Computed values

With DFT-PBE, we obtain for CsPbInSe3 in Cmcm a formation energy of -0.79 eV per atom. Calculations on Li4SbO5 in P-1 with a learned potential, on a structure that the potential relaxed and DFT didn't yield a volume by a learned potential, on a structure that it relaxed and DFT didn't of 9.48 Å³ per atom, a formation energy by a learned potential, on a structure that it relaxed and DFT didn't of -1.991 eV per atom and an energy above rivals by a learned potential, on a structure that it relaxed and DFT didn't of 40 meV per atom. Calculations on Li2B2O3F2 in P21 with DD-r2SCANH yield a computed band gap of 11.22 eV. Calculations on LaYbAlO4 in I4mm with DFT (r2SCAN) yield a computed band gap of 0.00 eV.